compound & case & theory & remark & NQCC C_Q for ¹⁷O [MHz] \\
\hline
a-InGaZnO4 & O atom (bonded to 1 Ga and 2 Zn; to 1 Ga and 3 Zn without the defect; 2.96 Å from the defect) at an O vacancy (charge +2; the missing O was bonded to 2 In, 1 Ga and 1 Zn; nearest metals Zn at 2.5 Å, In at 2.5 Å, Ga at 2.7 Å, In at 2.8 Å and Zn at 3.1 Å) & HSE06 on r2SCAN geometries & such values missed their lab check; a learned potential made the glass & 4.38 \\